Computed values

Compound & Symmetry & Case & Theory & Remark & Result \\
\hline
SrZnC₂O₆ & R3̄ & S_O center, 1 in 24 & HSE06 & - & computed largest gap near EF 5.054 eV; computed gap between the highest occupied and lowest unoccupied levels 5.054 eV \\
BaZnSe₂ (101) surface & P4₂/m & 12.8 Å film & HSE03+SOC & - & computed lowest direct bandgap 2.731 eV \\
YTiCu₃Pd₃ & Pm & - & r2SCAN & - & density of states within about 0.4 eV of the Fermi energy 0.547 states/eV per atom \\
Nb₃AsSe₃ & P6₃/m & Sn_As center, 1 in 4 & PBEsol & - & density of states within about 0.4 eV of the Fermi energy 0.439 states/eV per atom \\
NiSe & R3̄m & Cu_Ni center, 1 in 14 & rVV10 & - & density of states within about 0.4 eV of the Fermi energy 0.841 states/eV per atom \\
SrCoRuGe₂ (100) surface & I4̄m2 & 4.1 Å film & r2SCAN & - & vacuum work function 3.69 eV \\
Ni₃InBi (112̄0) surface & P6̄m2 & 4.3 Å film & LDA & doubtful: it includes the strain energy of another functional's geometry & surface energy 0.97 J/m^2 \\
Sc₃PdO & Cmcm & V_Sc (q = 0) center (14-fold site), 30-atom cell, from the pure elements & PBEsol & - & formation enthalpy 2.54 eV \\
CaIrNi & C2/m & V_Ir (q = 0) center, 36-atom cell & HSEsol & - & density of states within about 0.4 eV of the Fermi energy 0.453 states/eV per atom \\
Ga₃Al₅N₇P & P3m1 & Cd_Al center (site 1 of 5), 1 in 15 & HSE03 & doubtful & total spin magnetic moment of the cell 0.000 Bohr magnetons; highest spin magnetic moment among all atomic sites 0.000 Bohr magnetons \\
CsRbI₂Cl₁₂ & R3̄m & - & AM05 & - & K0 7 GPa \\
SrAsH (110) surface & P2₁/m & 12.6 Å film & r²SCAN+D3(BJ)+SOC & - & ionization energy 3.73 eV \\
Sc₅Al₃ & P4/mmm & Sc_Al (q = 0) center (site 1 of 2), 32-atom cell, Sc-rich & r2SCAN & - & formation enthalpy 0.31 eV \\
Co2FeAl & Fm-3m & Pt substituting for Fe, 1 in 8 & OFR2 & - & density of states within about 0.4 eV of the Fermi energy 0.346 states/eV per atom; spin polarization near the Fermi level 17.79 %; total spin magnetic moment of the cell 38 Bohr magnetons; highest spin magnetic moment among all atomic sites 2.759 Bohr magnetons \\
Y₃CuAl₃Si₂ & P31m & Ga_Al center, 1 in 9 & PET-OMat-S (machine-learned potential) & - & substitutional energy 0.06 eV \\
ScHf₂NiCu₂Al₃ & Amm2 & - & SOGGA & doubtful: it includes the strain energy of another functional's geometry & E_f -0.50 eV atom⁻¹ \\